With DFT-HSE06, we obtain for β-ditin pyrophosphate (P-1, triclinic) a theoretical band gap Eg of 4.44 eV. With DFT-HSE06, we obtain for YbFe(PO4)2 (C2/m) a theoretical lowest direct bandgap of 3.77 eV.